Computed values

the gas-phase dissociative electron attachment e⁻ + GeF4(PMe3) → GeF4⁻ + PMe3 was studied in B2GP-PLYP-D3(BJ)//ωB97X-D3(BJ) (remark: not checked against measurements), where its thermochemical threshold energy at 0 K equals -0.49 eV.
Within DFT-HSE06, the V_C-B_C complex in 4H-carborundum (space group P63mc) (lowest-energy configuration for each charge state) (remark: not checked against measurements) is found to have a relaxation volume (charge -1, Fermi level at the valence band top) of 2.6 Å³, a relaxation volume (charge -1, Fermi level at the conduction band bottom) of 2.2 Å³, a slope of the formation energy with tensile biaxial strain in the (001) plane (charge -1, Fermi level at the valence band top) of -8 meV/%, a slope of the formation energy with tensile strain under uniaxial stress along [100] (charge -1, Fermi level at the valence band top, minimum over orientations) of -84 meV/% and a slope of the formation energy with tensile strain under uniaxial stress along [100] (charge -1, Fermi level at the valence band top, maximum over orientations) of 141 meV/%.
The reaction SiH3(g) + H* → SiH4(g) (abstraction by a radical) at a surface Ge atom next to Ge on hydrogen-covered silicon (001) 2×1 surface (surface cell area 2.36 nm²) was studied in r²SCAN+rVV10, where its zero-point correction to the activation barrier (from the adsorbed state) equals -0.05 eV, its zero-point correction to the transition-state energy (relative to the separated reactants) equals 0.00 eV, its zero-point correction to the adsorption energy before reaction equals 0.05 eV and its zero-point correction to the reaction energy (from the separated reactants to the separated products) equals 0.07 eV.
the gas-phase reaction ReO3(OiPr) → ReO3H + Me2CO was studied in transition-state theory on CCSD(T)//PBE0-D3(BJ) (remark: not checked against measurements), where its log10 of the high-pressure rate constant in s⁻¹ (200 °C) equals -10.7, its log10 of the high-pressure rate constant in s⁻¹ (300 °C) equals -6.6 and its log10 of the high-pressure rate constant in s⁻¹ (400 °C) equals -3.7.
Within HISS, oxygen vacancy with 2 incorporated hydrogen atoms near the interface of amorphous Al2O3 on amorphous In3GaZn2O8 (d_int = 0.4 Å (in a-Al2O3, from interface #1)) (remark: one site in one model; a lower structure may be missing; the passivant doesn't stay bonded at the defect; not checked against measurements) is found to have a passivation reaction energy (negative if exothermic) exchanging atoms with H2 molecules (Fermi level at mid-gap of amorphous In3GaZn2O8) of -3.13 eV.
the reaction Hf(HN(CH3)2)N* → HfN* + HN(CH3)2* on Hf/N-terminated HfN(100) was studied in RPBE//rev-vdW-DF2 (remark: this method puts whole depositions too far uphill; the program warned about an electronic state), where its reaction energy (each species adsorbed separately) equals 0.47 eV.
Within ωB97M-V//ωB97X-D3(BJ), the gas-phase dissociation TiCl(NMe2)⁻ → TiCl + NMe2⁻ (remark: not checked against measurements; a ground state's spin is unsure) is found to have a dissociation energy at 0 K of 3.81 eV.
Diffusion of interstitial Fe in wurtzite gallium mononitride (path: the lowest for long-range travel within one plane, charge +2) was studied in DFT-r2SCAN (remark: not checked against measurements), where its migration barrier equals 0.98 eV and its migration volume (positive if pressure raises the barrier) equals 2.7 Å³.
the reaction C6H6* → cyclo[CCHCHCHCHCH]* + H* on Si-terminated Mo3Si(110) was studied in optB88-vdW//rev-vdW-DF2 (remark: the same calculation in rev-vdW-DF2 missed its lab check), where its activation barrier from the adsorbed reactant equals 1.09 eV and its energy of the transition state relative to the gas-phase reactant equals 0.48 eV.
In-doped rutile TiO2 with 1 In replacing Ti and 1 interstitial H per 8 formula units (lowest-energy configuration found, relaxed to zero stress, space group P1, ideal rutile axes with a ≤ b, single domain at 0 K and constant strain) was studied in DFT-PBEsol (remark: the same calculation in r2SCAN+rVV10 missed its lab check; undoped rutile TiO2 comes out much too soft), where its permittivity between fields of ±1 MV/cm (along a) equals 90.7, its polarization induced by 1 MV/cm (along a, in the stiffer sense) equals 7.11 μC/cm², its energy density stored at 1 MV/cm (along a, in the stiffer sense) equals 3.33 J/cm³, its polarization induced by 1 MV/cm (along a, in the softer sense) equals 8.78 μC/cm² and its energy density stored at 1 MV/cm (along a, in the softer sense) equals 4.40 J/cm³.
the reaction SiHCH3* → CH3* + SiH* on Si/Ti-terminated C54-TiSi2(131) (axes a < b < c) was studied in optB88-vdW//rev-vdW-DF2 (remark: not checked against measurements), where its reaction energy (each species adsorbed separately) equals 0.22 eV.
gaseous Hf(OiPr)4 (name: tetraisopropoxohafnium) was studied in binary-encounter-Bethe (BEB) theory on Hartree-Fock orbitals with an ωB97M-V threshold (remark: not checked against measurements; Hartree-Fock's electronic state may differ from DFT's), where its peak total electron-impact ionization cross section equals 41.3 Å² and its electron energy at the peak of the ionization cross section equals 80 eV.
Pt single atom + V_Se(top) in free-standing GaSe monolayer was studied in RPBE on r²SCAN+rVV10 geometries (remark: the same calculation in r2SCAN+rVV10 missed its lab check; the path crosses beside the opening), where its energy relative to the free atom (at the transition state for passing through) equals -2.70 eV.
the surface dissociation step C2H4* + * → CH2CH* + H* on Al/Sc-terminated Al3Sc(111) was studied in harmonic transition-state theory on r²SCAN+rVV10//rev-vdW-DF2 (remark: the same calculation in rev-vdW-DF2 missed its lab check on barriers), where its log10 of the forward rate constant in s⁻¹ (200 °C) equals 2.8, its log10 of the forward rate constant in s⁻¹ (300 °C) equals 4.6, its log10 of the forward rate constant in s⁻¹ (400 °C) equals 5.9, its log10 of the backward rate constant in s⁻¹ (300 °C, per site at unit coverages) equals 5.2 and its log10 of the reaction probability per collision from the gas (300 °C) equals -2.3.
The reaction WF6 → WF5* + F* at a full inhibitor layer of bis(dimethylamino)dimethylsilane (bound by SiMe2(NMe2)2 + H* → SiC4H12N* + C2H7N; 2.1 per nm²), less one molecule per cell, on amorphous SiO2 with 4.1 OH per 100 Å² of surface (10 Pa gas pressure, 1.45 nm² cell) was studied in transition-state theory on r²SCAN+rVV10 (remark: not checked against measurements; a product has no bond to the surface, and might desorb; one patch of a glass that a learned potential made; the reference layer relaxed to a lower form; the slab has a lower form; with estimated vibrations), where its log10 of the net rate per site in s⁻¹, ignoring competing reactions (250 °C) equals -13.2, its log10 of the net rate per site in s⁻¹, ignoring competing reactions (400 °C) equals -10.5 and its log10 of the net rate per site in s⁻¹, ignoring competing reactions (550 °C) equals -9.1.
Within DFT-r2SCAN, Hf_Mo in tetragonal moly disilicide (remark: not checked against measurements) is found to have a lowest principal value of the elastic dipole (positive if it expands the crystal) of 7.0 eV, a middle principal value of the elastic dipole (positive if it expands the crystal) of 7.0 eV and a highest principal value of the elastic dipole (positive if it expands the crystal) of 14.9 eV.
Within a collision-limit estimate on ωB97M(2)//PBE0-D3(BJ), the gas-phase reaction Ir(thd)(cod) → Ir(thd) + cod (cod: 1,5-cyclooctadiene, thd: 2,2,6,6-tetramethyl-3,5-heptanedionato) (remark: not checked against measurements) is found to have a log10 of an upper bound on the high-pressure rate constant in s⁻¹ (200 °C) of -35.9, a log10 of an upper bound on the high-pressure rate constant in s⁻¹ (300 °C) of -25.9 and a log10 of an upper bound on the high-pressure rate constant in s⁻¹ (400 °C) of -19.0.
Within ωB97M-V//r²SCAN+rVV10, the reaction C3H9OSi* + H* → C3H10OSi at a full inhibitor layer of (dimethylamino)trimethylsilane (bound by SiMe3(NMe2) + H* → SiC3H9* + C2H7N; 3.9 per nm²) on amorphous Ta2O5 with 4.7 OH per 100 Å² of surface (1.27 nm² surface unit cell) (remark: r2SCAN+rVV10 missed its lab check on layers' densities and losses; one patch of a glass that a learned potential made; the slab has a lower form) is found to have an activation barrier of 1.35 eV, a reaction energy (to the adsorbed products) of 0.67 eV, a reaction energy (to the separated products) of 1.83 eV and a desorption energy of the gaseous product of 1.16 eV.
Within PBE0-D3(BJ)//ωB97X-D3(BJ), the gas-phase dissociative electron attachment e⁻ + TaCl(OMe) → TaCl + OCH3⁻ (remark: not checked against measurements; a ground state's spin is unsure) is found to have a thermochemical threshold energy at 0 K of 3.98 eV.
nitrogen substituting for oxygen in amorphous indium gallium zinc oxide (In:Ga:Zn = 3:1:1) (O site with d(O–Zn) = 1.91 Å and d(O–In) = 2.02, 2.03 Å in the defect-free cell, εF at CBM, μ = ½E(N2) and ½E(O2)) was studied in DD-PBE0 (remark: a learned potential made the glass; not checked against measurements, and a related check on crystals missed; a single hole may be bound too weakly; one site in one model), where its formation energy (charge 0) equals 4.71 eV.
Within PBEsol (partly with r²SCAN force constants) + T-matrix and Boltzmann transport, Ga on Ge's site in diamond-cubic Ge (space group Fd-3m) (charge -1, no free-carrier scattering, 1e20 defects/cm³) (remark: the same calculation in r2SCAN missed its lab check on dopants that give free carriers; the host's gap nearly or wholly closes in this functional) is found to have a reduction of the lattice thermal conductivity at 300 K of 6.0 % and an added thermal resistivity at 300 K of 1.3 m K/kW.
A surface Co atom (bonded to 9 Co, and to P of the adsorbate; 0.1 Å above the adsorbate-free surface's top heavy atom) beside reacted PH3 (split into PH2 (on Co) and H (on Co)) on bare Co(0001) (coverage 1.19 per nm²) was studied in r²SCAN on r²SCAN+rVV10 geometries (remark: other products may be lower), where its Bader charge of Co (ground state) equals -0.02 e, its Bader charge of Co (with the core hole, counting its charge) equals -0.11 e, its local spin moment of Co (ground state) equals 1.59 μB and its local spin moment of Co (with the core hole) equals 0.37 μB.
the aqueous-phase reaction C2H3N3 = C2H2N3⁻ + H⁺ (ligand, in any protonation state: 1,2,4-triazole) was studied in PBE0-D3(BJ)/SMD//B3LYP-D4 with 12 explicit outer waters (remark: the method's mean absolute error on like measurements is 1.6 log units), where its pKa at 25 °C equals 8.9.
Within HSE06 on r²SCAN geometries, an O atom (bonded to 2 In and 2 Zn; 2.76 Å from the defect) at an O vacancy holding one H (charge -1; as H on metal; the missing O was bonded to 2 In and 2 Zn; nearest metals Zn at 1.5 Å, In at 2.1 Å, In at 2.2 Å, Zn at 2.4 Å and In at 3.4 Å) in a-InGaZnO (In:Ga:Zn = 2:1:1) (remark: such values missed their lab check; a learned potential made the glass; it may ionize in a larger cell; metals trap two of the electrons, and in HSE06 such forms are almost never as stable as charge +1) is found to have a quadrupole coupling C_Q of ¹⁷O of -2.14 MHz.